Calculated properties

With TASK, we obtain for beta-Ga2Se3 (space group Cc) (-2% uniaxial strain along [001]) a calculated band-gap energy of 2.4 eV. Measurements on unstrained Ga2Se3 (β, Cc) find a band gap of 2.04 eV (77 K, indirect, electroabsorption).

With HSE06, we obtain for Al2SSe2 (space group Cc) (-1% uniaxial strain along [001]) a calculated band-gap energy of 3.7 eV.